Simulation summary

Formula	Symmetry	System	Method	RI at 589 nm (incl. excitons)	experiment
Y3GaO6	#36	+2.4% uniaxial strain along [100]	HSE06+BSE	2.052	-
InGaO3	Cmc21	+2% biaxial strain in the (010) plane	HSE06+BSE	2.052	-
LiTaO3	Pnma	at 12 GPa	HSE06+BSE	2.422	LiTaO3 (trigonal, R3c) at ambient pressure: refractive index = 2.176 (at 633 nm)
GaBN2	#156	-	G0W0+BSE	2.240	-
RbKCu2H4	F-43m	-	HSE06+BSE	2.459	-
AlB4N5	#82	+1.5% uniaxial strain along [001]	HSE06+BSE	2.175	-
PbZrO3	#167	-	HSE06+BSE	2.640	PbZrO3 (Pbam): refractive index = 2.16 (at 589 nm, least principal value)
CaInAlSe4	#82	-	HSE06+BSE	2.623	-
Ba2SrTa2O8	R-3m	on the lattice of Ba2SrV2O8	G0W0+BSE	1.998	-
ilmenite-type CaSnO3	-	-4.5% biaxial strain in the (0001) plane, other dimensions held	HSE06+BSE	1.970	-
BeMg3S4	#215	-	HSE06+BSE	2.272	-
AlN	#42	-	HSE06+BSE	2.445	AlN (P63mc): refractive index = 2.15 (at 413.3 nm)
Ca2H3Br	#164	+0.8% uniaxial strain along [0001]	HSE06+BSE	2.407	-
wurtzite MgTe	-	-	HSE06+BSE	2.778	-
KTaO3	#221	+0.75% shear strain between [110] and [001]	HSE06+BSE	2.375	unstrained KTaO3 (cubic perovskite, Pm-3m): refractive index = 2.24 (single crystal, paraelectric phase)
cubic CaSiO3 perovskite	-	at 3 GPa	HSE06+BSE	1.944	CaSiO3 (wollastonite, P-1) at ambient pressure: refractive index = 1.632 (at 589 nm, single listed value)